- InGaZnO4 with an amorphous structure, O atom (bonded to 1 In and 2 Ga; 3.58 Å from the defect) at interstitial H (charge +1; as a hydroxyl; nearest metals Zn at 2.2 Å, Ga at 2.3 Å, In at 2.4 Å, In at 2.6 Å and Zn at 2.7 Å): HSE06 on r2SCAN geometries (remark: such values missed their lab check; a learned potential made the glass) ¹⁷O QCC (C_Q) 3.76 MHz